First-principles data

Within hybrid DFT (HSE06), AgAuGa2Se4 (P2/m) (remark: doubtful: it includes the strain energy of another functional's geometry) is found to have an enthalpy of mixing ΔH_mix from the P42/m end members AuGaSe2 and AgGaSe2 of 0.672 meV atom⁻¹.